Simulation summary

With r²SCAN, we obtain for Lu2CN2O2 (space group P-3m1) a ΔEf of -2.4 eV atom⁻¹.

Calculations on AuMn4Ta (space group F-43m) with LDA yield a density of states N(E) averaged over approximately EF ± 0.2 eV of 1.509 states/eV per atom and a largest local spin magnetic moment μ_spin of 0.000 μ_B.

Calculations on NaTaI6 (space group C2/m) with HSE06+D3 yield a computed band gap of 1.8 eV.

Calculations on FeCoPt (space group P63/mmc) (at 6 GPa) with PBEsol+DMFT yield a max. long-lived d moment (PM state) of 2.454 μ_B and a largest unscreened (instantaneous) d-shell local moment of 2.715 μ_B.